Computed values

Within PET-OMat-S (machine-learned potential), orthorhombic YAl₂N₃ (Cmc2₁) is found to have a volume per atom of 12.6 Å3/atom. Within revPBE+D3(BJ), orthorhombic Ga₃PAs₂ (Imm2) is found to have a calculated minimum direct band gap of 1.058 eV. Within PBE+D3(BJ), Sb2STe2 (R3m) (remark: without LO-TO splitting) is found to have a top zone-centre optical mode of 210 cm⁻¹. A sheet of Hf3S3TeSe2 was studied in CHGNet 0.3.0 (machine-learned potential), where its average two-dimensional elastic modulus E_2D equals 29.20 N/m. Within MACE-MPA-0 (machine-learned potential), a (112̄0) slab of rhombohedral ordered Cd₀.₅Zn₀.₅Se (R3m) (film 6.3 angstroms in thickness) is found to have a specific surface energy of 0.28 J m⁻². A (001) slab of monoclinic Ni₃Al₄ (C2/m) (film 9.1 angstroms in thickness) was studied in PBEsol, where its workfunction equals 4.51 eV. Within r2SCAN, the Te(Se) defect in tetragonal thorium oxyselenide (ThOSe) (P4/nmm) (1-in-8 replacement) is found to have an a of 4.049 Å, a c-axis length of 7.177 Å, an avg. dopant–NN distance (13 neighbors) of 3.333 Å and a relative change in volume per atom of 2.030 %. The neutral Pd(S) defect (site 3 of 3) in monoclinic Ta₂PdS₆ (C2/m) (27-atom simulation cell) was studied in rev-vdW-DF2, where its average outward movement of the atoms coordinating the defect site equals 0.024 Å and its displacement d_max of the most displaced host atom equals 0.148 Å.